ZnIn3Se3S in Pm-3m was studied in PET-OMat-S (machine-learned potential) (remark: doubtful: the cell and its end members may not have kept one structure), where its enthalpy of mixing ΔH_mix from the Pm-3m end members In4Se3S and Zn4Se3S equals 2.014 meV/atom.